a-In-Ga-O (cation ratio In:Ga = 1:1), O atom (neighbours Ga at 1.86 Å (which has 3 O), In at 2.20 Å (6 O), In at 2.21 Å (6 O), In at 2.40 Å (6 O); 3.1 Å from the defect) at an O vacancy (charge +1; the missing O was bonded to 1 In and 2 Ga; nearest metals Ga at 1.7 Å, In at 1.9 Å, Ga at 2.6 Å, Ga at 3.3 Å and In at 3.4 Å) by r²SCAN (remark: a learned potential made the glass; this form is never the stable one in HSE06) → integrated s spin density within the atom's PAW sphere 0.003 electrons, l = 1 projected spin population in the atom's PAW augmentation sphere 0.035 electrons
a-InGaZnO (In:Ga:Zn = 3:1:1), O atom (neighbours Zn at 1.95 Å (which has 4 O), In at 2.14 Å (5 O), In at 2.17 Å (5 O), In at 2.33 Å (6 O); 2.84 Å from the defect) at an O vacancy (charge +1; the missing O was bonded to 3 In and 1 Zn; nearest metals In at 2.1 Å, In at 2.3 Å, Zn at 2.6 Å, In at 2.7 Å and Zn at 2.9 Å) by LAK on r2SCAN geometries (remark: a learned potential made the glass; it may ionize in a larger cell; this form is never the stable one in HSE06) → integrated s spin density within the atom's PAW sphere 0.012 electrons, l = 1 projected spin population in the atom's PAW augmentation sphere 0.045 electrons
a-In-Ga-O (cation ratio In:Ga = 1:2), In atom (neighbours O at 2.09, 2.15, 2.18 and 2.20 Å; nearest metal Ga at 3.23 Å; 1.9 Å from the defect) with the most spin in its sphere at an O vacancy (charge +1; the missing O was bonded to 1 In and 2 Ga; nearest metals In at 1.9 Å, Ga at 1.9 Å, Ga at 2.3 Å, Ga at 3.1 Å and Ga at 3.7 Å) by LAK on r2SCAN geometries (remark: a learned potential made the glass; this form is never the stable one in HSE06) → integrated s spin density within the atom's PAW sphere 0.073 electrons, l = 1 projected spin population in the atom's PAW augmentation sphere 0.057 electrons, on-site d spin population (PAW sphere) 0.013 electrons
amorphous InGaZnO4 cooled from the melt at 270 K/ps, O atom (neighbours Zn at 1.93 Å (which has 4 O), Zn at 2.02 Å (4 O), Zn at 2.02 Å (4 O), Zn at 2.18 Å (5 O); 2.42 Å from the defect) with the most spin in its sphere at interstitial H (charge 0; as H on metal; nearest metals Zn at 1.7 Å, Zn at 1.7 Å, Zn at 2.6 Å, Zn at 2.7 Å and Zn at 3.0 Å) by HSE06 on r2SCAN geometries (remark: a learned potential made the glass; this form is never the stable one in HSE06) → integrated s spin density within the atom's PAW sphere 0.009 electrons, l = 1 projected spin population in the atom's PAW augmentation sphere 0.249 electrons
a-InGaZnO (In:Ga:Zn = 1:4:1), Zn atom (neighbours O at 1.89, 1.95, 2.07, 2.21 and 2.43 Å; H at 2.04 Å; nearest metal Ga at 2.81 Å; 2.04 Å from the defect) at interstitial H (charge 0; as H on metal; nearest metals Zn at 2.0 Å, Ga at 2.1 Å, Ga at 2.6 Å, Ga at 2.9 Å and Ga at 3.2 Å) by r²SCAN (remark: a learned potential made the glass; this form is never the stable one in HSE06) → integrated s spin density within the atom's PAW sphere -0.007 electrons, l = 1 projected spin population in the atom's PAW augmentation sphere 0.003 electrons, on-site d spin population (PAW sphere) 0.038 electrons
a-InGaZnO (In:Ga:Zn = 2:1:1), Ga atom (neighbours O at 1.86, 1.87, 1.96 and 2.08 Å; H at 1.70 Å; nearest metal In at 3.08 Å; 1.7 Å from the defect) at an O vacancy holding two H (charge +1; as two H on metals; the missing O was bonded to 1 In, 1 Ga and 1 Zn; nearest metals Zn at 1.7 Å, Ga at 2.0 Å, In at 2.3 Å, Ga at 2.8 Å and Zn at 3.6 Å) by r²SCAN (remark: a learned potential made the glass; the structure isn't a minimum in HSE06; this form is never the stable one in HSE06) → integrated s spin density within the atom's PAW sphere 0.012 electrons, l = 1 projected spin population in the atom's PAW augmentation sphere 0.027 electrons, on-site d spin population (PAW sphere) 0.014 electrons
amorphous In-Ga-Zn oxide (In:Ga:Zn = 3:1:2), Zn atom (neighbours O at 1.95, 1.97, 2.06 and 2.10 Å; nearest metal In at 2.94 Å; 4.24 Å from the defect) at interstitial H (charge 0; as H on metal; nearest metals Zn at 1.8 Å, In at 2.3 Å, In at 2.8 Å, Zn at 3.0 Å and Ga at 3.1 Å) by HSE06 on r2SCAN geometries (remark: a learned potential made the glass; the structure isn't a minimum in HSE06; this form is never the stable one in HSE06) → integrated s spin density within the atom's PAW sphere 0.002 electrons, l = 1 projected spin population in the atom's PAW augmentation sphere 0.002 electrons, on-site d spin population (PAW sphere) 0.002 electrons
a-InGaZnO (In:Ga:Zn = 4:2:3), In atom (neighbours O at 2.10, 2.20, 2.21, 2.27, 2.31 and 2.54 Å; nearest metal Ga at 3.05 Å; 4.62 Å from the defect) at an O vacancy (charge +1; the missing O was bonded to 2 In and 2 Zn; nearest metals In at 2.0 Å, Zn at 2.2 Å, Zn at 2.6 Å, In at 3.2 Å and In at 3.5 Å) by r²SCAN (remark: a learned potential made the glass; it may ionize in a larger cell; this form is never the stable one in HSE06) → integrated s spin density within the atom's PAW sphere 0.010 electrons, l = 1 projected spin population in the atom's PAW augmentation sphere 0.000 electrons, on-site d spin population (PAW sphere) 0.000 electrons
amorphous In-Ga-Zn oxide (In:Ga:Zn = 1:3:6), O atom (neighbours Ga at 1.82 Å (which has 4 O), Zn at 1.89 Å (4 O), Zn at 1.92 Å (4 O); 3.0 Å from the defect) at an O vacancy (charge +1; the missing O was bonded to 1 Ga and 2 Zn; nearest metals Zn at 1.8 Å, Ga at 1.8 Å, Ga at 2.8 Å, Zn at 2.9 Å and Zn at 3.4 Å) by LAK on r2SCAN geometries (remark: a learned potential made the glass; it may ionize in a larger cell; this form is never the stable one in HSE06) → integrated s spin density within the atom's PAW sphere 0.003 electrons, l = 1 projected spin population in the atom's PAW augmentation sphere 0.040 electrons
a-In-Zn-O (cation ratio In:Zn = 1:5), O atom (neighbours Zn at 1.99 Å (which has 4 O), Zn at 2.00 Å (3 O), Zn at 2.01 Å (4 O), Zn at 2.15 Å (4 O); 2.68 Å from the defect) at an O vacancy (charge +1; the missing O was bonded to 4 Zn; nearest metals Zn at 1.8 Å, Zn at 2.1 Å, Zn at 2.3 Å, Zn at 2.6 Å and Zn at 3.6 Å) by r²SCAN (remark: a learned potential made the glass; it may ionize in a larger cell; this form is never the stable one in HSE06) → integrated s spin density within the atom's PAW sphere 0.005 electrons, l = 1 projected spin population in the atom's PAW augmentation sphere 0.037 electrons
a-Ga-Zn-O (cation ratio Ga:Zn = 5:1), Ga atom (neighbours O at 1.82, 1.83, 1.84 and 1.87 Å; nearest metal Ga at 3.08 Å; 4.81 Å from the defect) at an O vacancy (charge +1; the missing O was bonded to 2 Ga and 1 Zn; nearest metals Ga at 1.8 Å, Zn at 2.0 Å, Ga at 2.7 Å, Ga at 3.2 Å and Ga at 3.7 Å) by LAK on r2SCAN geometries (remark: a learned potential made the glass; this form is never the stable one in HSE06) → integrated s spin density within the atom's PAW sphere 0.003 electrons, l = 1 projected spin population in the atom's PAW augmentation sphere 0.002 electrons, on-site d spin population (PAW sphere) 0.001 electrons
a-Ga-Zn-O (cation ratio Ga:Zn = 2:1), Zn atom (neighbours O at 1.96, 1.98, 1.98, 2.02 and 2.36 Å; nearest metal Ga at 3.07 Å; 2.06 Å from the defect) at an O vacancy holding one H (charge 0; as H on metal; the missing O was bonded to 2 Ga and 1 Zn; nearest metals Ga at 1.6 Å, Ga at 1.8 Å, Zn at 2.1 Å, Ga at 3.2 Å and Ga at 3.3 Å) by r²SCAN (remark: a learned potential made the glass; this form is never the stable one in HSE06) → integrated s spin density within the atom's PAW sphere -0.001 electrons, l = 1 projected spin population in the atom's PAW augmentation sphere -0.001 electrons, on-site d spin population (PAW sphere) 0.001 electrons
a-In-Ga-O (cation ratio In:Ga = 1:5), Ga atom (neighbours O at 1.80, 1.83, 1.88 and 1.89 Å; nearest metal Ga at 3.05 Å; 4.66 Å from the defect) at an O vacancy (charge +1; the missing O was bonded to 3 Ga; nearest metals Ga at 1.8 Å, Ga at 1.8 Å, Ga at 2.1 Å, Ga at 3.6 Å and Ga at 3.7 Å) by LAK on r2SCAN geometries (remark: a learned potential made the glass; this form is never the stable one in HSE06) → integrated s spin density within the atom's PAW sphere 0.004 electrons, l = 1 projected spin population in the atom's PAW augmentation sphere 0.003 electrons, on-site d spin population (PAW sphere) 0.001 electrons
am-Ga2O3, H atom (neighbours Ga at 1.79 Å (which has 4 O); nearest O at 1.94 and 2.21 Å) at interstitial H (charge 0; as H on metal; nearest metals Ga at 1.8 Å, Ga at 2.5 Å, Ga at 2.5 Å, Ga at 2.8 Å and Ga at 3.0 Å) by LAK on r2SCAN geometries (remark: a learned potential made the glass; this form is never the stable one in HSE06) → integrated s spin density within the atom's PAW sphere 0.246 electrons
a-InGaZnO (In:Ga:Zn = 4:1:1), In atom (neighbours O at 2.10, 2.11, 2.11, 2.20 and 2.35 Å; nearest metal In at 3.08 Å; 2.36 Å from the defect) at an O vacancy (charge +1; the missing O was bonded to 1 In, 1 Ga and 2 Zn; nearest metals Ga at 1.7 Å, Zn at 2.3 Å, In at 2.4 Å, Zn at 2.5 Å and Zn at 3.3 Å) by HSE06 on r2SCAN geometries (remark: a learned potential made the glass; it may ionize in a larger cell; this form is never the stable one in HSE06) → integrated s spin density within the atom's PAW sphere 0.016 electrons, l = 1 projected spin population in the atom's PAW augmentation sphere 0.019 electrons, on-site d spin population (PAW sphere) 0.007 electrons
a-InGaZnO (In:Ga:Zn = 2:1:3), In atom (neighbours O at 2.08, 2.13, 2.13, 2.15, 2.16 and 2.56 Å; nearest metal Zn at 2.99 Å; 4.53 Å from the defect) at an O vacancy holding one H (charge 0; as H on metal; the missing O was bonded to 1 In and 3 Zn; nearest metals Zn at 1.9 Å, Zn at 2.2 Å, In at 2.2 Å, Zn at 2.4 Å and Zn at 3.2 Å) by HSE06 on r2SCAN geometries (remark: a learned potential made the glass; it may ionize in a larger cell; this form is never the stable one in HSE06) → integrated s spin density within the atom's PAW sphere 0.003 electrons, l = 1 projected spin population in the atom's PAW augmentation sphere 0.003 electrons, on-site d spin population (PAW sphere) 0.001 electrons